NpRb2Br4Cl2 (space group No. 12)
functional: r²SCAN+rVV10
hole mass (along c): 2.5 m_e
hole mass (along b): 5.0 m_e
hole mass (normal to the bc plane): 21 m_e

WSrNa2F8 (space group No. 47)
functional: r²SCAN+U
electron density of states mass: 4.0 m_e
effective density of conduction states at 300 K: 2e+20 per cm³
distance to the next conduction band of its spin: 1.49 eV
distance to the conduction bottom of the other spin: 0.83 eV
hole mass: 5.4 m_e
hole density of states mass: 3.8 m_e

Ga3Rh4Si (space group No. 139)
functional: DFT (r2SCAN)
electrons per atom (filled shells, Rh 4d): 8.4
band centre from the Fermi level (filled shells, Rh 4d): -3.25 eV
electrons per atom (filled shells, Ga 4s): 1.0
band centre from the Fermi level (filled shells, Ga 4s): -8.19 eV
electrons per atom (filled shells, Ga 4p): 2.1
band centre from the Fermi level (filled shells, Ga 4p): -4.91 eV

GaCo2La (space group No. 166)
functional: DFT (r2SCAN)
quadrupole coupling size (Co): 55.7 MHz
highest NQR line (Co): 11.9 MHz
field gradient Vzz (Ga): 10.5 ×10²¹ V/m²
field gradient's asymmetry (Ga): 0.00
quadrupole coupling size (Ga): 43.4 MHz
highest NQR line (Ga): 21.7 MHz

ErCoIn5 (space group P4/mmm)
functional: DFT (r2SCAN)
electrons per atom (filled shells, Er 5d): 2.5
band centre from the Fermi level (filled shells, Er 5d): -2.55 eV
electrons per atom (filled shells, Co 3d): 8.0
band centre from the Fermi level (filled shells, Co 3d): -1.36 eV
electrons per atom (filled shells, In 5s): 1.1
band centre from the Fermi level (filled shells, In 5s): -5.93 eV

FeNi2 (space group Pnma)
functional: DFT (r2SCAN)
states at the Fermi level per eV per atom of its element (Fe 3d): 0.44
states at the Fermi level per eV per atom of its element (Ni 3d): 0.46

NaGe6As6 (space group No. 12)
functional: DFT (r2SCAN)
reflectance (450 nm): 39 %
reflectance (550 nm): 35 %
reflectance (633 nm): 33 %
reflectance (650 nm): 32 %

Mn8La21Si7C12 (space group No. 225)
functional: DFT (r2SCAN)
volume: 22 Å³ per atom

Ca3YSb2 (space group Immm)
functional: r²SCAN+rVV10
bulk modulus: 43 GPa

Sn3Ti2 (space group No. 64)
functional: DFT (r2SCAN)
plasma frequency: 2.22 eV
rms Fermi velocity: 3.13 ×10⁵ m/s
resistivity times mean free path: 34.7 ×10⁻¹⁶ Ω m²
lowest plasma frequency: 1.72 eV
highest plasma frequency: 2.68 eV
resistivity times mean free path along best axis: 25.2 ×10⁻¹⁶ Ω m²

Ta5V (space group Cmcm)
functional: DFT (r2SCAN)
formation energy: 0.0 eV per atom

In5Pt4La2 (space group No. 69)
functional: DFT (r2SCAN)
states at the Fermi level per eV per atom of its element (La 5d): 0.47
states at the Fermi level per eV per atom of its element (La 4f): 0.076
states at the Fermi level per eV per atom of its element (Pt 5d): 0.19
states at the Fermi level per eV per atom of its element (In 5s): 0.034
states at the Fermi level per eV per atom of its element (In 5p): 0.28

CuIrRhZr (space group No. 47)
functional: DFT (r2SCAN)
nearest neighbours (Ir–Cu): 2.72 Å
nearest neighbours (Zr–Rh): 2.72 Å

SnAu2MgSr (space group No. 119)
functional: DFT (r2SCAN)
permittivity at 633 nm (ε1): -7.8
permittivity at 633 nm (ε2): 20

TiAg6Cl12 (space group No. 148)
functional: hybrid DFT (HSE06)
calculated band gap: 0.0 eV

Ir8Zn (space group I4/mmm)
functional: DFT (r2SCAN)
states at Fermi level with spin-orbit coupling: 0.87 per eV per atom
cohesive energy with spin-orbit coupling: 5.83 eV/atom